Simulation summary

BLYP run on HfZr2Au (P4/mmm) finished: formation energy = -0.3 eV/atom
PET-OMat-S+D3(BJ) (machine-learned potential) run on ZrVBr₆ (P-31m) finished: formation energy = -1.5 eV/atom